DFT results

crystal	case	functional	remark	result
α-cristobalite SiO2(101) with 4.9 single silanols per nm²	reaction Ge-O-H* + InMe3 → Ge-O-InMe2* + CH4 (next cycle's ligand exchange; following O-H* + GeCl4 → O-GeCl3* + HCl and then O-GeCl3* + H2O → O-GeCl2(OH)* + HCl and then O-GeCl2(OH)* + H2O → O-GeCl(OH)2* + HCl and then O-GeCl(OH)2* + H2O → O-Ge(OH)3* + HCl; the grafted Ge is bonded to one O of the surface), 1.63 nm² cell	HSE06-D3(BJ)//r²SCAN+rVV10 with a ωB97M-V cluster correction	r2SCAN+rVV10 missed its lab check on barriers	activation barrier (from the adsorbed state) 0.83 eV; transition-state energy (relative to the separated reactants) -0.12 eV; reverse barrier (from the adsorbed products) 1.62 eV; overall barrier (largest rise from any state to a later one, desorption included) 0.83 eV
H-terminated Ge(110) (one H per surface Ge atom)	etch step (*Ge)(*GeH)2Ge(OH) + H2O(g) → (*GeH)2Ge(OH)2 + *GeH (H2O breaking the Ge-Ge back bond), 1.36 nm² cell	RPBE//r²SCAN+rVV10	r2SCAN+rVV10 missed its lab check on barriers; a higher saddle may lie on the way; the saddle covers only part of the step	activation barrier (from the adsorbed state) 1.47 eV; transition-state energy (relative to the separated reactants) 1.36 eV; reverse barrier 0.82 eV
2×1-reconstructed Si(001) with rebonded SB steps, otherwise H-terminated	reaction SiH3Cl(g) → SiH2Cl* + H* (dissociative adsorption) at the two atoms of the upper terrace's last dimer (bare Si and bare Si), 4.73 nm² cell	HSE06-D3(BJ)//r²SCAN+rVV10	r2SCAN+rVV10 missed its lab check on barriers	activation barrier (from the adsorbed state) 0.26 eV; transition-state energy (relative to the separated reactants) -0.17 eV; reverse barrier 2.23 eV; overall barrier (largest rise from any state to a later one) 0.26 eV
β-Si3N4(0001) with respective NH2 and NH surface densities of 6.0 and 6.0 nm⁻²	reaction N-H* + GeMe4 → N-GeMe3* + CH4 (first ligand exchange), 1.50 nm² cell	rev-vdW-DF2//r²SCAN+rVV10	r2SCAN+rVV10 missed its lab check on barriers	activation barrier (from the adsorbed state) 2.44 eV; transition-state energy (relative to the separated reactants) 2.06 eV; reverse barrier (from the adsorbed products) 2.74 eV; overall barrier (largest rise from any state to a later one, desorption included) 2.44 eV
adsorbate-free AlN(10-10)	reaction SiH4(g) → SiH3* + H* (dissociative adsorption; SiH3 goes to the Al atom and H to the N atom) at two top atoms that face each other across a trough (bare Al and bare N), 1.23 nm² cell	r²SCAN+rVV10	this method missed its lab check on barriers	activation barrier (from the adsorbed state) 0.57 eV; transition-state energy (relative to the separated reactants) 0.02 eV; reverse barrier 1.60 eV
bare Ge(001)-2×1 surface	reaction Si3H8(g) → SiH(SiH3)2* + H* (dissociative adsorption; SiH(SiH3)2 goes to the Sn atom and H to the Ge atom) at neighbouring atoms of two dimers in one row (bare Ge and bare Sn), 2.56 nm² cell	HSE06-D3(BJ)//r²SCAN+rVV10	r2SCAN+rVV10 missed its lab check on barriers; a state with two lone dangling bonds may have a lower, spin-polarized form	activation barrier (from the adsorbed state) 0.91 eV; transition-state energy (relative to the separated reactants) -0.15 eV; reverse barrier 1.57 eV; overall barrier (largest rise from any state to a later one) 0.91 eV
diamond(111), with one H on each top C atom	reaction C-H* + ZnEt2 → C-ZnEt* + C2H6 (ligand exchange on a hydrogen-ended surface), 0.88 nm² cell	RPBE//r²SCAN+rVV10	not checked against measurements	activation barrier (from the adsorbed state) 3.11 eV; transition-state energy (relative to the separated reactants) 3.40 eV; reverse barrier (from the adsorbed products) 2.97 eV; overall barrier (largest rise from any state to a later one, desorption included) 3.40 eV
hydroxylated m-HfO2(-111) surface with 2.3 nm⁻² terminal and 2.3 nm⁻² bridging OH	reaction O-H* + ZnMe2 → O-ZnMe* + CH4 (first ligand exchange), 1.31 nm² cell	RPBE//r²SCAN+rVV10	r2SCAN+rVV10 missed its lab check on barriers; the reference surface relaxed to a lower form	activation barrier (from the adsorbed state) 0.79 eV; transition-state energy (relative to the separated reactants) 1.13 eV; reverse barrier (from the adsorbed products) 1.51 eV; overall barrier (largest rise from any state to a later one, desorption included) 1.13 eV